Simulation summary

a-SiO2 surface at a coverage of 4.1 OH/nm², band of the symmetric Si-C stretch of CH3 bonded to Si (mixed with the motion of the slab's own bonds; one mode per cell) at the reacting site after the step O-H* + SiMe3(OEt) → O-SiMe2(OEt)* + CH4, 1.5 nm² cell
functional: r2SCAN+rVV10
remark: such values missed their lab check in r2SCAN+rVV10; one small patch, and a learned potential made the glass; the product may have lower forms; less sure, as it couples to atoms that were held
harmonic frequency: 732 cm-1

β-Si3N4(0001) covered with NH2 (6.0 nm⁻²) and NH (6.0 nm⁻²), band of the N-H stretch of hydrogen-bonded NH bonded to two Si (one mode per cell) at the reacting site after the step N-HfCl(NH2)2* + NH3 → N-Hf(NH2)3* + HCl (earlier: HfCl4 binds at N-H and loses Cl as HCl, then NH3 replaces the grafted group's Cl with NH2, releasing HCl (twice)), 1.5 nm² cell
functional: rev-vdW-DF2
remark: such values missed their lab check in r2SCAN+rVV10; the product may have lower forms
harmonic frequency: 3202 cm-1

Ru(0001) with a (2×2) O adlayer at quarter-monolayer coverage in hcp hollows, gain peak (mostly the symmetric C-H stretch of CH3 bonded to Al) in the infrared difference spectrum (after less before, reacting groups only, field normal to the surface, 20 cm-1 line width) of the step AlMe3 → AlMe2* + Me*, 1.0 nm² cell
functional: r2SCAN+rVV10
remark: such values missed their lab check in r2SCAN+rVV10; the product may have lower forms
harmonic frequency: 3000 cm-1

a-InGaZnO4 surface at a coverage of 6.9 OH/nm², band of the antisymmetric deformation of CH3 bonded to C (4 modes per cell) at the reacting site before the step O-AlMe(OiPr)* + H2O → O-Al(OH)(OiPr)* + CH4 (earlier: AlMe2(OiPr) monomer binds at O-H and loses Me as CH4), 1.2 nm² cell
functional: r2SCAN+rVV10
remark: such values missed their lab check in r2SCAN+rVV10; one small patch, and a learned potential made the glass
harmonic freq. (intensity-weighted avg.): 1488 cm-1
harmonic frequency of the deuterated isotopologue (D replacing H): 1070 cm-1

bare Mo(110), band of the symmetric C-H stretch of CH3 bonded to Si (one mode per cell) at the reacting site after the step SiMe3(NMe2) → SiMe3* + NMe2*, 1.1 nm² cell
functional: GGA-PBEsol
remark: such values missed their lab check in r2SCAN+rVV10; the product may have lower forms
harmonic frequency: 2924 cm-1

Si(100)-(2×1), with one H on each dimer atom, band of the antisymmetric Si-O stretch of O bonded to C and Si (mixed with the O-C stretch of CH3 bonded to O; one mode per cell) at the reacting site after the step Si-H* + SiPh(OMe)3 → Si-SiPh(OMe)2* + MeOH, 1.2 nm² cell
functional: r2SCAN+rVV10
remark: the product may have lower forms
harmonic frequency: 809 cm-1
harmonic frequency of the deuterated isotopologue (D replacing H): 771 cm-1

3C-silicon carbide (F-43m, no. 216), H-vacancy pair (H_i–Va_Si), 3C polytype, charge -1, C3v symmetry, local vibrational mode: the 2nd highest of 2, a bend or wag of H across its bond to C, 2-fold degenerate
functional: RPBE at r2SCAN's lattice
harmonic vibrational frequency: 1000 cm-1

aminated m-HfO2(001) carrying 3.8 μ2-NH2 and 3.8 μ2-OH per nm², band of the O-H stretch of hydrogen-bonded OH bonded to two Hf (3 modes per cell) at the reacting site before the step N-H* + HfCl4 → N-HfCl3* + HCl, 1.1 nm² cell
functional: rev-vdW-DF2
remark: such values missed their lab check in r2SCAN+rVV10
harmonic freq. (intensity-weighted avg.): 2900 cm-1

hexagonal La2O3 (P-3m1), Hf on La's site next to Si on La's site, charge +2, at a 4-fold site of O, C1 but nearly Cs symmetry, local vibrational mode: the 2nd highest of 4 found about its light atoms
functional: HSE06 at r2SCAN's lattice
remark: its lab check passed, but had no case like this
harmonic vibrational frequency: 845 cm-1